Calculated properties

Ru2 Ta1 Ti1 (space group P4/mmm) (ε_[001] = -0.5%, uniaxial) was studied in SevenNet-l3i5 (machine-learned potential), where its ΔE vs. the undeformed cell equals 0.105 meV/atom and its longitudinal stress in uniaxial tension (+) or compression (−) equals -0.462 GPa. Within DFT-r2SCAN, Al1 In1 P1 Sb1 (space group R3m) (ε_[11-20] = +2%, uniaxial) is found to have a ΔE vs. the undeformed cell of 2.739 meV/atom and a longitudinal stress in uniaxial tension (+) or compression (−) of 1.713 GPa. Within DFT-r2SCAN, N5 Sc4 Y1 (space group I4/m) (under biaxial strain of +1% in the (110) plane) is found to have a ΔE vs. the undeformed cell of 3.300 meV/atom and a mean in-plane stress (negative in compression) of 4.285 GPa. Within rigid-ion Morse (force field), orthorhombic perovskite BaTiO$_3$ (under biaxial strain of +1% in the (010) plane) (remark: doubtful) is found to have a ΔE vs. the undeformed cell of 2.728 meV/atom and a mean in-plane stress (negative in compression) of 3.352 GPa. Within PET-MAD-S 1.6+D3(BJ) (machine-learned potential), Mo1 S1 Se1 (space group P-6m2) (under biaxial strain of +0.8% in the (0001) plane) is found to have a ΔE vs. the undeformed cell of 1.681 meV/atom and a mean in-plane stress (negative in compression) of 1.710 GPa. Within EAM (force field), Ta1 Ti1 (space group Cmmm) (+3% [100] uniaxial strain, lateral dimensions fixed) is found to have a ΔE vs. the undeformed cell of 8.390 meV/atom and a longitudinal stress in uniaxial tension (+) or compression (−) of 5.006 GPa. Within PET-OMat-S (machine-learned potential), orthorhombic LaTiO3 (space group Pnma) (-1.5% biaxial strain in the (001) plane) is found to have a ΔE vs. the undeformed cell of 4.047 meV/atom and a mean in-plane stress (negative in compression) of -3.502 GPa. Within DFT-PBE, HfWO4 (space group P21) (+3.6% uniaxial strain along [100], other dimensions held) is found to have a ΔE vs. the undeformed cell of 14.63 meV/atom and a longitudinal stress in uniaxial tension (+) or compression (−) of 11.74 GPa.